DFT results

optB88-vdW//rev-vdW-DF2 predicts that dissociation of adsorbed MoOCl4 into MoCl4* and O* on Si-terminated Mo3Si(110) bearing 5.9 CH3 per nm² (1.35 nm² cell) (remark: the same calculation in rev-vdW-DF2 missed its lab check on clean surfaces' barriers; the layer rearranges into a higher form than its reference, and a lower one may exist) has an activation barrier relative to the adsorbed reactant of 0.70 eV, a transition-state energy referenced to the vapour-phase reactant of -1.70 eV and a change in apparent activation energy relative to the clean surface, both measured from the gas phase of 1.34 eV.
rev-vdW-DF2 gives the band of the Si-O stretch of OH bonded to Si (3 modes per cell) at the reacting site after the step Si-O-H* + HfCl4 → Si-O-HfCl3* + HCl (earlier: SiCl4 binds at O-H and loses Cl as HCl, then H2O replaces the grafted group's Cl with OH, releasing HCl (three times)) on (101)-oriented alpha-cristobalite SiO2 with 4.9 Q3 Si-OH surface sites per nm² (1.6 nm² cell) (remark: such values missed their lab check in r2SCAN+rVV10; the product may have lower forms) a harmonic freq. (intensity-weighted avg.) of 886 cm-1.
ωB97X-D3(BJ) predicts that the reactant complex (RC) of the protolysis AlH(CH3)2(g) + PH3(g) → Al(CH3)2(PH2)(g) + H2(g) (singlet) has a distance between the Al and H atoms whose bond is broken in the reaction of 1.61 Å, an aluminum-hydrogen bond order from Mayer analysis for the bond that the reaction breaks of 0.94, a distance between the H and P atoms whose bond is broken in the reaction of 1.41 Å, a hydrogen-phosphorus bond order from Mayer analysis for the bond that the reaction breaks of 0.96, an Al–P separation for the bond created by the reaction of 2.54 Å and a Mayer bond order of the Al–P bond formed in the reaction of 0.42.
HSE06 on r²SCAN geometries predicts that a Zn atom (bonded to 5 O; 2.96 Å from the defect) at interstitial H (charge -1; as a hydroxyl; nearest metals Zn at 2.4 Å, Zn at 2.5 Å, Ga at 2.6 Å, Ga at 2.8 Å and Zn at 3.0 Å) in amorphous Ga-Zn oxide (Ga:Zn = 1:1) (remark: such values missed their lab check; a learned potential made the glass; metals trap two of the electrons; includes a lasting rearrangement of the glass; the sign means little, as η is near 1) has a ⁶⁷Zn quadrupolar coupling constant C_Q of -17.5 MHz.
transition-state theory on r²SCAN+rVV10 gives the etch step (*N)SiF3 + HCl(g) → *NH + SiClF3(g) (HCl breaking the last Si-N back bond; once the site has reacted with 2 HF) on NH2/NH-terminated a-Si3N4 (4.3 NH2 nm⁻², 4.3 NH nm⁻²) (at the Si that starts bonded to F at 1.58, F at 1.58, F at 1.58 and N at 1.67 Å, whose 1.67 Å bond breaks, 1.16 nm² cell) (remark: this method missed its lab check on barriers; a higher saddle may lie on the way; a proton is already shared or passed in the adsorbed state; its edge-sharing tetrahedra may be unusually reactive; one patch of a glass that a learned potential made; one site of one small amorphous model; the surface is metastable, as it has a lower form) a log10 of the rate constant in s⁻¹ for reaction from the adsorbed state at 25 °C of -11.2, a log10 of the rate constant in s⁻¹ for reaction from the adsorbed state at 250 °C of -1.1 and a log10 of the rate constant in s⁻¹ for reaction from the adsorbed state at 600 °C of 4.3.
rev-vdW-DF2//r²SCAN+rVV10 gives the reaction Co* + MoF6(g) → [1 Mo in Co's place, with 4 F adsorbed]* + CoF2(g) at a top Co atom (originally bonded to 5 O) on clean CoO(100) slab (1.42 nm² cell) (remark: not checked against measurements; its electronic state is in doubt; the new atom lies far from the old one's site) an energy change of the conversion reaction of -0.87 eV.
PBEsol on rescaled r²SCAN geometries gives helium trapped by the titanium vacancy in Ti5Si3 (P63/mcm) (the lowest of the inequivalent Ti sites) (remark: not checked against measurements) a log₁₀(N_vac/N_host) for a trapped He fraction of 0.5 at T = 100 °C of -11.3, a log₁₀(N_vac/N_host) for a trapped He fraction of 0.5 at T = 400 °C of -6.6 and a log₁₀(N_vac/N_host) for a trapped He fraction of 0.5 at T = 800 °C of -4.4.
hybrid DFT (HSE06) gives an O vacancy near the interface of Al2O3 on As-terminated GaAs(001) (2.5 Å into the amorphous Al2O3 from interface 1, the upper As-terminated (001) face of GaAs against Al2O3, at a site bonded to 3 Al) (remark: one site in one model) a net magnetic moment (spin only) in charge state 0 of 0.00 μ_B and a minimum Al–Al distance across the vacancy (q = 0) of 2.76 Å.
r²SCAN+rVV10//rev-vdW-DF2 predicts that the reaction Ir(cod)(Cp)* → Ir(cyclo[CCHCHCHCH])(cod)* + H* on Ir(211) precovered with 1.6 (Cp) per nm² (1.82 nm² cell, cod: 1,5-cyclooctadiene) (remark: the same calculation in rev-vdW-DF2 missed its lab check on clean surfaces' barriers; an adsorbate's ring lies on the surface, and has nearly left its metal; the barrier may be far too high, as the path may not begin at the reactant's lowest pose) has an activation barrier relative to the adsorbed reactant of 0.69 eV.
hybrid DFT (HSE06) gives Sb incorporated on the Ga sublattice (SbGa) in zinc-blende GaP (F-43m) (charge -1, spin 1/2, about C3v symmetry, nucleus: P with 3 Ga at 2.33 to 2.34 Å, 2.99 Å from the atom with the most spin) (remark: the isotropic part lacks core polarization) a smallest-magnitude principal value of the ³¹P hyperfine tensor of 566 MHz, a ³¹P A-tensor principal component of second-largest magnitude of 566 MHz and a ³¹P principal hyperfine coupling constant (largest in magnitude) of 654 MHz.
HSE06-D3(BJ)//r²SCAN+rVV10 gives the etch step F2(g) → F (on the site's neighbour Si) + F (on the site's neighbour Si), with the surface's Si-Si and As-Si parted (the first reaction of F2 near the Si-Si back bond of (*Si)2(*SiH)SiH; doped with As; As in place of a subsurface Si, two bonds from the site) on Si(100)-(2×1):H with one H per dimer atom (1.18 nm² cell) (remark: not checked against measurements; a state is metallic, and so sensitive to the k-mesh; for very heavy doping, and the dopant's effect is uncertain by about 0.1 eV; its electronic state is in doubt) an E(product) − E(separated reactants) of -6.87 eV.
HSE06 on r²SCAN geometries gives an O atom (bonded to 1 In and 2 Ga; to 2 Ga without the defect; 3.26 Å from the defect) at an O vacancy holding one H (charge +1; as H on metal; the missing O was bonded to 1 In, 2 Ga and 1 Zn; nearest metals Ga at 1.8 Å, Zn at 2.2 Å, In at 2.4 Å, Ga at 3.1 Å and Zn at 3.5 Å) in amorphous In-Ga-Zn oxide (In:Ga:Zn = 2:3:1) (remark: such values missed their lab check; a learned potential made the glass; includes a lasting rearrangement of the glass; the sign means little, as η is near 1) an electric quadrupole coupling constant C_Q of the O-17 nucleus of 4.39 MHz.